First-principles data

Task: estimate the GW (G0W0 from r²SCAN) result for AlMo4S8 (space group F-43m).
Answer: calculated least direct gap 0.86 eV, distance between the two spins' valence tops 0.00 eV, distance between the two spins' conduction bottoms 1.11 eV, quasiparticle weight at valence top 0.73 and quasiparticle weight at conduction bottom 0.74